A15 Cr3Pt, Mn_Pt, 1 in every 8 substituted by vdW-DF2 (remark: doubtful: it includes the strain energy of another functional's geometry) → ΔE_sub -0.27 eV
SrAuSi in P-6m2, Cd_Au, 1 in every 8 substituted by MS-B86bl (remark: doubtful: it includes the strain energy of another functional's geometry) → ΔE_sub 1.06 eV